First-principles data

| formula | case | method | remark | second in-plane principal strain ε2 of the electrode lattice-matched to the film (tension positive) [%] | maximum in-plane principal strain applied to the electrode to match the film (positive for tension) [%] |
|---|---|---|---|---|---|
| short-circuited W(110)/Pca2_1-ZrO2(001)/W(110) heterostructure | film thickness 8 cation planes, BCC W electrodes strained to the film, sharp interfaces, single domain, cubic fluorite reference for P | r2SCAN+rVV10 | not checked against measurements | 0.8 | 2.6 |
| zero-bias junction of w-Al0.67Sc0.33N(0001) with N-terminated TiN(111) on both sides | single-domain film of 8 cation layers, zigzag-chain ordering of the minority cation, abrupt interfaces, rocksalt TiN coherently strained to the film | r2SCAN+rVV10 | not checked against measurements | -5.6 | -5.1 |
| shorted VN/PbTiO3/VN ferroelectric capacitor (tetragonal P4mm film, all layers (001)-oriented) | 17 cation planes thick, ending in PbO, rock-salt VN strained to fit the film, abrupt single-domain model | r2SCAN+rVV10 | not checked against measurements | -5.3 | -5.3 |
| tetragonal P4mm BaTiO3(001) ferroelectric capacitor with V(001) electrodes under short-circuit boundary conditions | 16 cation planes thick, ending in TiO2 below and BaO above, bcc V strained to fit the film, abrupt single-domain model | r2SCAN+rVV10 | not checked against measurements | -5.9 | -5.9 |
| short-circuited Ta(110)/wurtzite GaN(0001)/Ta(110) capacitor | 8 cation planes thick, bcc Ta strained to fit the film, single domain | r2SCAN+rVV10 | not checked against measurements | -3.4 | -1.4 |
| a shorted capacitor of polar (Pca21) Hf0.5Zr0.5O2 (001) between Ta(110) electrodes | 8 cation planes thick, ordered alloy, bcc Ta strained to fit the film, abrupt single-domain model, polarization counted from cubic fluorite | r2SCAN+rVV10 | not checked against measurements | -4.0 | -2.2 |
| a shorted capacitor of polar (Pca21) HfO2 (001) between Ti(0001) electrodes | 8 cation planes thick, hcp Ti strained to fit the film, abrupt single-domain model, polarization counted from cubic fluorite | r2SCAN+rVV10 | not checked against measurements | 2.7 | 3.0 |
| a shorted capacitor of wurtzite Al0.67Sc0.33N (0001) between Ti-ended TiC(111) electrodes | 8 cation planes thick, ordered alloy with zigzag chains of the rarer cation, rock-salt TiC strained to fit the film, abrupt single-domain model | r2SCAN+rVV10 | not checked against measurements | 6.6 | 7.1 |
| tetragonal P4mm PbTiO3(001) slab between two Ir-terminated IrAl(001) contacts held at the same potential | thickness 17 cation planes, terminated by TiO2, IrAl in the CsCl structure strained to match the ferroelectric, abrupt junctions, single-domain state | r2SCAN+rVV10 | not checked against measurements | -8.3 | -8.3 |
| short-circuited WN(0001)/Hf0.5Zr0.5O2(001)/WN(0001) capacitor with a polar Pca2_1 film and N-terminated electrodes | idealized single-domain stack with sharp interfaces, ordered alloy film of 8 cation planes, its in-plane lattice imposed on WN (NiAs prototype), polarization taken as the change from cubic fluorite | r2SCAN+rVV10 | not checked against measurements | -7.2 | 2.9 |
| short-circuited IrO2(100)/Hf0.5Zr0.5O2(001)/IrO2(100) capacitor with a polar Pca2_1 film and O-terminated electrodes | 4 cation planes thick, ordered alloy, rutile IrO2 strained to fit the film, abrupt single-domain model, polarization counted from cubic fluorite | r2SCAN+rVV10 | not checked against measurements | -4.7 | -2.9 |
| short-circuited Ti(0001)/Pca2_1-ZrO2(111)/Ti(0001) heterostructure | 6 cation planes thick, hcp Ti strained to fit the film, single domain, polarization counted from cubic fluorite | r2SCAN+rVV10 | not checked against measurements | -7.4 | -5.0 |
| (100)-oriented tetragonal Hf0.5Zr0.5O2 film (P42/nmc) sandwiched between short-circuited titanium-terminated TiN(111) electrodes | 8 cation planes thick, ordered alloy, clamped to the polar phase's lattice, pseudocubic indices, fourfold axis in the plane along the polar phase's long axis, rock-salt TiN strained to fit the film, abrupt single-domain model | r2SCAN+rVV10 | not checked against measurements | 1.2 | 1.4 |
| tetragonal P4mm BaTiO3(001) ferroelectric capacitor with Pt(001) electrodes under short-circuit boundary conditions | 17-cation-layer film, BaO termination, biaxial epitaxial strain of -2%, fcc-Pt strained to the film lattice, abrupt monodomain model | r2SCAN+rVV10 | not checked against measurements | -1.3 | -1.3 |
| short-circuited Mo(110)/Pca2_1-Hf0.5Zr0.5O2(001)/Mo(110) heterostructure | single-domain cation-ordered film of 6 cation layers, sharp interfaces, bcc Mo electrodes strained to the film lattice, P relative to cubic fluorite | r2SCAN+rVV10 | not checked against measurements | 0.7 | 2.6 |
| short-circuited W(110)/Pca2_1-Hf0.5Zr0.5O2(001)/W(110) heterostructure | single-domain cation-ordered film of 4 cation layers, sharp interfaces, bcc W electrodes strained to the film lattice, P relative to cubic fluorite | r2SCAN+rVV10 | not checked against measurements | 0.3 | 2.1 |
| short-circuited RuAl(110)/wurtzite AlN(0001)/RuAl(110) capacitor | monodomain ferroelectric 8 cation layers thick, CsCl-type RuAl constrained to its in-plane lattice, abrupt interfaces | r2SCAN+rVV10 | not checked against measurements | 4.0 | 6.2 |
| short-circuited Au(111)/wurtzite Al0.67Sc0.33N(0001)/Au(111) capacitor | 8 cation layers thick, ordered alloy with minority cations in zigzag chains, fcc Au strained to match the film, abrupt interfaces, single domain | r2SCAN+rVV10 | not checked against measurements | -3.1 | -2.6 |
| short-circuited metal-ferroelectric-metal capacitor with (001)-oriented Pca21 Hf0.5Zr0.5O2 and IrAl(110) electrodes | idealized single-domain stack with sharp interfaces, ordered alloy film of 8 cation planes, its in-plane lattice imposed on IrAl (CsCl prototype), polarization taken as the change from cubic fluorite | r2SCAN+rVV10 | not checked against measurements | 1.3 | 3.1 |
| wurtzite Al0.86Sc0.14N(0001) capacitor with Ru(0001) electrodes under short-circuit boundary conditions | monodomain film with 8 cation planes and abrupt contacts, chemically ordered with the minority cation in zigzag chains, lattice mismatch taken up by straining the hcp Ru | r2SCAN+rVV10 | not checked against measurements | 3.4 | 3.7 |
| a shorted capacitor of polar (Pca21) ZrO2 (001) between Re(0001) electrodes | 8 cation planes thick, hcp Re strained to fit the film, abrupt single-domain model, polarization counted from cubic fluorite | r2SCAN+rVV10 | not checked against measurements | -4.4 | 6.0 |
| a shorted capacitor of polar (Pca21) HfO2 (001) between Mo-ended MoN(0001) electrodes | 8 cation planes thick, NiAs-type MoN strained to fit the film, abrupt single-domain model, polarization counted from cubic fluorite | r2SCAN+rVV10 | not checked against measurements | 5.4 | 5.7 |
| a shorted capacitor of wurtzite GaN (0001) between Ti-ended TiC(111) electrodes | 8 cation planes thick, rock-salt TiC strained to fit the film, abrupt single-domain model | r2SCAN+rVV10 | not checked against measurements | 4.2 | 4.2 |
| short-circuited TaN(111)/Hf0.5Zr0.5O2(001)/TaN(111) capacitor with a polar Pca2_1 film and Ta-terminated electrodes | 6 cation layers, ordered alloy, rock-salt TaN strained to match the film, abrupt interfaces, single domain, polarization referenced to cubic fluorite | r2SCAN+rVV10 | not checked against measurements | -2.6 | -2.4 |
| tetragonal P4mm PbTiO3(001) slab between two Co-terminated CoAl(001) contacts held at the same potential | thickness 17 cation planes, terminated by TiO2, CoAl in the CsCl structure strained to match the ferroelectric, abrupt junctions, single-domain state | r2SCAN+rVV10 | not checked against measurements | -2.6 | -2.6 |
| short-circuited Al(111)/wurtzite Al0.67Sc0.33N(0001)/Al(111) capacitor | 6 cation layers thick, ordered alloy with minority cations in zigzag chains, fcc Al strained to match the film, abrupt interfaces, single domain | r2SCAN+rVV10 | not checked against measurements | 0.0 | 0.5 |
| short-circuited SrNbO3(001)/wurtzite AlN(0001)/SrNbO3(001) capacitor with SrO-terminated electrodes | 8-cation-layer film, SrNbO3 (cubic perovskite) strained to the film lattice, abrupt monodomain model | r2SCAN+rVV10 | not checked against measurements | -5.7 | -2.0 |
| a shorted capacitor of wurtzite Al0.75Sc0.25N (0001) between Cu(111) electrodes | 8 cation planes thick, ordered alloy with zigzag chains of the rarer cation, fcc Cu strained to fit the film, abrupt single-domain model | r2SCAN+rVV10 | not checked against measurements | -3.9 | -3.3 |
| tetragonal P4mm BaTiO3(001) ferroelectric capacitor with Rh(001) electrodes under short-circuit boundary conditions | 17 cation planes thick, ending in BaO, fcc Rh strained to fit the film, abrupt single-domain model | r2SCAN+rVV10 | not checked against measurements | 4.5 | 4.5 |
| tetragonal P4mm BaTiO3(001) slab between two Ni-terminated NiAl(001) contacts held at the same potential | 16 cation planes thick, ending in TiO2 below and BaO above, CsCl-type NiAl strained to fit the film, abrupt single-domain model | r2SCAN+rVV10 | not checked against measurements | -1.8 | -1.8 |
| a shorted capacitor of wurtzite GaN (0001) between Ti-ended TiB2(0001) electrodes | 8 cation planes thick, AlB2-type TiB2 strained to fit the film, abrupt single-domain model | r2SCAN+rVV10 | not checked against measurements | 5.2 | 5.2 |
| short-circuited metal-ferroelectric-metal capacitor with (001)-oriented Pca21 Hf0.5Zr0.5O2 and RuAl(110) electrodes | idealized single-domain stack with sharp interfaces, ordered alloy film of 4 cation planes, its in-plane lattice imposed on RuAl (CsCl prototype), polarization taken as the change from cubic fluorite | r2SCAN+rVV10 | not checked against measurements | 1.6 | 3.4 |